rutile SnO$_2$ by PBE+rVV10L -> hole effective mass m$_h$* harmonically averaged over directions 1.412 m₀
ZnCa$_2$N$_2$ in I4/mmm, under biaxial strain of -0.8% in the (001) plane by PBEsol -> hole effective mass m$_h$* harmonically averaged over directions 0.763 m₀, ΔE vs. the undeformed cell 1.272 meV/atom, average in-plane stress (σ$_{xx}$ + σ$_{yy}$)/2 (tensile > 0) -1.502 GPa
Cu$_2$O in Pn$\bar{3}$m by RPBE -> hole effective mass m$_h$* harmonically averaged over directions 0.363 m₀ [lab value: hole mass 0.56 m_e]
calcite-type CdCO$_3$ by TASK -> hole effective mass m$_h$* harmonically averaged over directions 1.480 m₀
Li$_3$NaBr$_4$ in Pm$\bar{3}$m by PBE+D3(BJ) (remark: doubtful) -> hole effective mass m$_h$* harmonically averaged over directions 0.887 m₀
zincblende CdTe in F$\bar{4}$3m, under uniaxial strain of -1% in the [111] direction by revTPSS -> hole effective mass m$_h$* harmonically averaged over directions 0.182 m₀, ΔE vs. the undeformed cell 0.525 meV/atom, σ$_{uniaxial}$ (tensile > 0) -0.466 GPa [lab value: unstrained CdTe (F-43m): hole mass 0.72 m_e]
zincblende ZnS, under biaxial strain of +1.6% in the (001) plane by rev-vdW-DF2 -> hole effective mass m$_h$* harmonically averaged over directions 0.349 m₀, ΔE vs. the undeformed cell 2.551 meV/atom, average in-plane stress (σ$_{xx}$ + σ$_{yy}$)/2 (tensile > 0) 1.317 GPa [lab value: unstrained ZnS (zincblende, F-43m): hole mass 0.59 m_e (300 K)]
BeMoO4 in F-43m by LDA (remark: doubtful) -> hole effective mass m$_h$* harmonically averaged over directions 2.459 m₀
antifluorite Li$_2$Se in Fm$\bar{3}$m, under biaxial strain of +1.5% in the (001) plane by LDA+SOC -> hole effective mass m$_h$* harmonically averaged over directions 0.559 m₀
rocksalt SrTe, P = 0.5 GPa by MS2 -> hole effective mass m$_h$* harmonically averaged over directions 0.386 m₀
Zn$_2$CdSSe$_2$ in I$\bar{4}$m2, constrained to the MgZn$_2$SSe$_2$ lattice by PBE -> hole effective mass m$_h$* harmonically averaged over directions 0.248 m₀
BeLiSb in P4/nmm by LDA -> hole effective mass m$_h$* harmonically averaged over directions 0.226 m₀
luzonite-type Ga$_3$InP$_4$ by PBEsol -> hole effective mass m$_h$* harmonically averaged over directions 0.198 m₀, G$_H$ 46.01 GPa, Young's modulus E in the Hill approximation 115.7 GPa, maximum zone-centre phonon frequency ω$_{max}$ of the modelled cell 357.1 cm⁻¹, mixing energy relative to InP and GaP in the F$\bar{4}$3m structure 21.05 meV/atom, VRH Poisson's ratio 0.257
ZnMgTe$_2$ in P$\bar{4}$m2 by PBE -> hole effective mass m$_h$* harmonically averaged over directions 0.293 m₀
matlockite-type SrFI, constrained to the BaFI lattice by LDA (remark: doubtful) -> hole effective mass m$_h$* harmonically averaged over directions 2.192 m₀
TiSiC2 in R3m by r²SCAN -> hole effective mass m$_h$* harmonically averaged over directions 1.367 m₀
AlGaScN$_3$ in I4mm, [110], [001] shear strain component = +1.5% by SCAN -> hole effective mass m$_h$* harmonically averaged over directions 0.359 m₀, ΔE vs. the undeformed cell 1.465 meV/atom, shearing stress (τ) 3.139 GPa
cubic Li$_3$Sb by PBE -> hole effective mass m$_h$* harmonically averaged over directions 0.280 m₀
3C-SiC in F$\bar{4}$3m, under uniaxial strain of +2% in the [110] direction by GFN1-xTB (tight binding) -> hole effective mass m$_h$* harmonically averaged over directions 0.731 m₀, ΔE vs. the undeformed cell 4.826 meV/atom, σ$_{uniaxial}$ (tensile > 0) 6.835 GPa [lab value: unstrained SiC (3C, F-43m): hole mass 0.45 m_e]
ScInN2 in R3m by rSCAN -> hole effective mass m$_h$* harmonically averaged over directions 0.931 m₀
Ca$_4$SO$_3$ in Pm$\bar{3}$m by PBEsol -> hole effective mass m$_h$* harmonically averaged over directions 0.681 m₀, G$_H$ 63.31 GPa, Young's modulus E in the Hill approximation 153.7 GPa, maximum zone-centre phonon frequency ω$_{max}$ of the modelled cell 450.9 cm⁻¹, VRH Poisson's ratio 0.214, v$_L$ (polycrystal) 7.496 km s⁻¹
HAlO$_2$ in Pmn2$_1$, under biaxial strain of -1.5% in the (001) plane by PBE+D3(BJ) -> hole effective mass m$_h$* harmonically averaged over directions 0.930 m₀, ΔE vs. the undeformed cell 4.327 meV/atom, average in-plane stress (σ$_{xx}$ + σ$_{yy}$)/2 (tensile > 0) -6.654 GPa
wurtzite MgO in P63mc by LDA -> hole effective mass m$_h$* harmonically averaged over directions 0.957 m₀
antifluorite Li2Te in Fm-3m, +1.2% uniaxial strain along [111] by LDA (VWN) -> hole effective mass m$_h$* harmonically averaged over directions 0.453 m₀
NaNCO in R3m, biaxially strained by +2% in the (0001) plane, cell otherwise fixed by GLLB-SC -> hole effective mass m$_h$* harmonically averaged over directions 2.978 m₀
B1 BaSe, -1.5% strain along the [110] axis, no transverse cell relaxation by PBEsol+SOC -> hole effective mass m$_h$* harmonically averaged over directions 0.396 m₀
In$_3$AlN$_4$ in P$\bar{4}$3m by PBEsol (remark: doubtful) -> hole effective mass m$_h$* harmonically averaged over directions 0.950 m₀
CaF2 in Fm-3m, at 8 GPa by PBE -> hole effective mass m$_h$* harmonically averaged over directions 1.816 m₀
LuRbS$_2$ in R$\bar{3}$m, constrained to the KLuS$_2$ lattice by PBE -> hole effective mass m$_h$* harmonically averaged over directions 0.491 m₀
defect chalcopyrite ZnGa2S4 in I-4 by BLYP+D3(BJ) -> hole effective mass m$_h$* harmonically averaged over directions 0.455 m₀
NaInO2 in P63/mmc by PBE (remark: doubtful) -> hole effective mass m$_h$* harmonically averaged over directions 1.902 m₀
ferroelectric NbLiO$_3$ in R3c by LAK -> hole effective mass m$_h$* harmonically averaged over directions 1.894 m₀